First-principles data

1. C12H17PS in P1: DFT (r2SCAN) bandgap (r2SCAN, SOC not included) 3.60 eV
2. Ac3O10Re2 in C2/m, no. 12: DFT (r2SCAN) hole effective mass along [101] 3.8 m₀, m*h,b 11 m₀